{"compound": "TiCuS2", "space_group": "No. 160", "method": "optB86b-vdW", "calculated band-gap energy [eV]": 0.0}
{"compound": "anti-K2NiF4-type Ca4Sb2O", "method": "hybrid DFT (HSE06)", "calculated band-gap energy [eV]": 1.5}
{"compound": "bismuth indate", "space_group": "No. 148", "method": "vdW-DF3-opt2", "calculated band-gap energy [eV]": 1.6}
{"compound": "Pb3VO8P", "space_group": "No. 146", "system": "no spin", "method": "r²SCAN+rVV10", "calculated band-gap energy [eV]": 3.5}
{"compound": "Ga4ZnAs4S", "space_group": "No. 160", "method": "hybrid DFT (HSE06)", "calculated band-gap energy [eV]": 1.4}
{"compound": "VCsS3", "space_group": "No. 71", "method": "hybrid DFT (HSE06)", "calculated band-gap energy [eV]": 1.5}
{"compound": "C15 W2Hf", "space_group": "No. 227", "method": "DFT (r2SCAN)", "calculated band-gap energy [eV]": 0.0}
{"compound": "LiSr4AgAs2Se2", "space_group": "Pmmn", "method": "hybrid DFT (HSE06)", "calculated band-gap energy [eV]": 1.5}
{"compound": "Cu3TaPo3Se", "space_group": "No. 8", "method": "hybrid DFT (HSE06)", "calculated band-gap energy [eV]": 0.8}
{"compound": "MgK4I6", "space_group": "No. 167", "method": "hybrid DFT (HSE06)", "calculated band-gap energy [eV]": 4.5}
{"compound": "YCu16Zn7AlSi7Te32", "space_group": "Cm", "method": "HSEsol", "calculated band-gap energy [eV]": 1.0}
{"compound": "Lu3TaO7", "space_group": "C2221", "system": "no spin", "method": "r²SCANh", "calculated band-gap energy [eV]": 4.8}
{"compound": "Al3CdLiAs4", "space_group": "No. 215", "method": "DD-r²SCANH with spin-orbit coupling", "calculated band-gap energy [eV]": 2.1}
{"compound": "Be12LaSi", "space_group": "No. 226", "method": "DFT (r2SCAN)", "calculated band-gap energy [eV]": 0.0}
{"compound": "NbXeF7", "space_group": "No. 14", "method": "DD-RSH-CAM with spin-orbit coupling", "calculated band-gap energy [eV]": 8.1}
{"compound": "V4Li5B10F2", "space_group": "No. 166", "method": "DFT (r2SCAN)", "calculated band-gap energy [eV]": 0.0}